Calculated properties

DFT-PBEsol gives zirconium titanium arsenide (Zr3TiAs4) (#156) a V/N of 19 Å³ per atom.
DFT-PBEsol predicts that sodium uranium fluoride (Na2UF8) (#139) (+1.2% biaxial strain in the (001) plane) has a V/N of 15 Å³ per atom.
DFT-PBEsol gives intermetallic CoPtNi3Al5 (#99) (P4mm order with 9% unlike pairs) a V/N of 12 Å³ per atom.
PET-OMat-S (machine-learned potential) gives Pd4Pt4Si3Ge (#107) a V/N of 16 Å³ per atom.